DFT results

Within r²SCAN, Ca4In2Sn5 (space group P2/m, no. 10) is found to have a principal component of the electric field gradient at the indium site of 6.61 ×10²¹ V/m², an EFG asymmetry parameter η at the In site of 0.40, a magnitude of CQ(In) of 123 MHz and a highest nuclear quadrupole resonance frequency of indium of 20.3 MHz.